First-principles data

MgScNiCu (F-43m, No. 216), substitutional Cd impurity at the Sc site, 1/8 substitution by SG4 -> substitution energy E_sub 1.0 eV
MgCeSn2 (I-42m) by TASK -> magnetic moment 0.2 μB/atom